First-principles data

| Formula | Space group | Case | Functional | ΔM_tot per vacancy [μ_B] |
|---|---|---|---|---|
| SrCd₂As₂ | P-3m1 | neutral vacancy on the Sr sublattice | r2SCAN+rVV10 | 0.00 |